Calculated properties

Br trapped at a vacancy of Ti in TiSi (Pnma) (Br next to 4 Si and 4 Ti, host Si displaced off the lattice sites) was studied in RPBE on rescaled r2SCAN geometries (remark: not checked against measurements; the lowest interstitial has a host atom off its site, which may take a high barrier to reach; in the undisturbed crystal it would dissolve less, bind to vacancies more strongly and perhaps move faster; the small cell strains the interstitial, raising its energy), where its interstitial Br–vacancy binding energy without zero-point correction (positive = attractive) equals 4.37 eV and its Eb(Br–vacancy) for interstitial Br (positive = bound, incl. r²SCAN ZPE) equals 4.37 eV.
Within r2SCAN+rVV10 on rescaled r2SCAN geometries, Br trapped at a vacancy of Ta in tantalum carbide (Fm-3m) (Br environment: 5 Ta + 9 C, off-lattice host C) (remark: not checked against measurements; the small cell strains the interstitial, raising its energy) is found to have an interstitial Br–vacancy binding energy without zero-point correction (positive = attractive) of 5.03 eV and an Eb(Br–vacancy) for interstitial Br (positive = bound, incl. r²SCAN ZPE) of 5.04 eV.
Br trapped at a vacancy of Al in ruthenium aluminide (Pm-3m) (Br coordinated by 8 Ru and 6 Al) was studied in PBEsol on rescaled r2SCAN geometries (remark: not checked against measurements; the small cell strains the interstitial, raising its energy; the lone vacancy reconstructs, with one Ru atom moved from its own site to a site of Al), where its interstitial Br–vacancy binding energy without zero-point correction (positive = attractive) equals 6.73 eV and its Eb(Br–vacancy) for interstitial Br (positive = bound, incl. r²SCAN ZPE) equals 6.75 eV.